With HSE06-D3(BJ)//r2SCAN+rVV10, we obtain for the reaction O-H* + Mo(C6H6)2 → O-Mo(C6H6)(C6H6·H)* at a full inhibitor layer of bis(dimethylamino)dimethylsilane (bound by SiMe2(NMe2)2 + H* → SiC4H12N* + C2H7N; 2.1 per nm²) on amorphous SiO$_2$ with 4.1×10¹⁴ OH/cm² (surface cell area 1.45 nm²) (remark: not checked against measurements; a structure isn't fully relaxed; one patch of a glass that a learned potential made; the slab has a lower form) an E$_{TS}$ relative to the separated reactants of 1.89 eV, a change in transition-state energy on inhibition, inhibited minus uninhibited, most favourable site on each surface of 1.74 eV and an energy change of reaction from isolated reactants to adsorbed products of 1.16 eV.